DFT results

Calculations on the (10-10) surface of Hf3Se2 (P63/mmc) with r2SCAN+rVV10 yield a surface energy per unit area of 1.82 J/m².
Calculations on the (111) surface of L12 ScGa3 (Pm-3m) with r²SCAN yield a surface energy per unit area of 0.84 J/m².
Calculations on the (110) face of Ba6O8Th (#225) with r²SCAN yield a surface energy per unit area of 0.69 J/m².
Calculations on the (110) face of Ag2SSiTe3Zn (#8) with r²SCAN (remark: perhaps lowered by a distortion) yield a surface energy per unit area of 0.26 J/m².
Calculations on the (010) face of AsCdCsO4 (#11) with r²SCAN yield a surface energy per unit area of 0.28 J/m².
Calculations on the (10-17) face of Cd4NaP3 (#166) with r2SCAN+rVV10 yield a surface energy per unit area of 0.64 J/m².
Calculations on the (310) face of OSnTi3 (#221) with r²SCAN yield a surface energy per unit area of 1.41 J/m².
Calculations on the (111) face of Ag3KS2 (#227) with r2SCAN+rVV10 yield a surface energy per unit area of 0.41 J/m².
With r2SCAN+rVV10, we obtain for the (100) face of Ag2GeHgS3Te (#1) (remark: may be polar) a surface energy per unit area of 0.46 J/m².
Calculations on the (031) face of O7Pb2Sb2 (#46) with r²SCAN (remark: may be polar) yield a surface energy per unit area of 0.94 J/m².
Calculations on the (100) surface of SnGe2O6 (C2/c) with r2SCAN+rVV10 yield a surface energy per unit area of 1.03 J/m².
With r²SCAN, we obtain for the (10-11) surface of Hf2TaMn3 (P63/mmc) a surface energy per unit area of 2.31 J/m².
Calculations on the (11-20) face of InLiMg (#194) with r²SCAN yield a surface energy per unit area of 0.66 J/m².
With r²SCAN, we obtain for the (015) face of MoTa3 (#71) a surface energy per unit area of 2.97 J/m².
Calculations on the (100) face of Ag8Al4La (#139) with r²SCAN yield a surface energy per unit area of 1.09 J/m².
With r²SCAN, we obtain for the (110) surface of MgZnSi2P4 (I-4) a surface energy per unit area of 0.91 J/m².